YPt3 on SiGe(110) / r2SCAN with HSE06 band edges (remark: this method failed its lab check) / n-type Schottky barrier: 0.81 eV / p-type Schottky barrier: 0.23 eV